trigonal Rh₂Ga₃ (P3̄m1) was studied in DFT (PBE), where its magnetization M equals 0.00 μ_B/atom. Within r2SCAN meta-GGA, rhombohedral cesium germanium trichloride (R3m) is found to have a high-frequency dielectric constant ε_∞ (r2SCAN) of 3.91.